At the r²SCAN level, Sn3(PO4)F3 [R3] shows a B/G of 1.26, a longitudinal acoustic velocity of 2.90 km s⁻¹, a shear wave velocity of 1.80 km s⁻¹, a Debye velocity of 1.99 km s⁻¹, a Debye temperature of 228 K and a κph,min of 0.54 W m⁻¹ K⁻¹.